monoclinic TiNiGeSi (#6); PBEsol; mean Ni–neighbor distance (6 nearest neighbors) 2.403 Å